At the optB88-vdW//r2SCAN+rVV10 level, the reaction Ru(tmm)(CO)3 → Ru(tmm)(CO)2* + CO* (Ru(tmm)(CO)3 = tricarbonyl(trimethylenemethane)ruthenium) at a full inhibitor layer of (dimethylamino)dimethyl(octyl)silane (bound by SiMe2(nOct)(NMe2) → SiC12H28N* + ½ H2; 1.9 per nm²), less one molecule per cell, on clean Ru(0001) (simulation cell cross-section 1.57 nm²) (remark: not checked against measurements; from a constrained structure, not a true saddle; the reference layer relaxed to a lower form; the top may be a constrained point on the way into the layer) shows an apparent barrier (transition state vs. separated reactants) of -0.02 eV and a transition-state energy difference between the inhibited and uninhibited surfaces (inhibited − uninhibited, each at its best site) of 3.13 eV.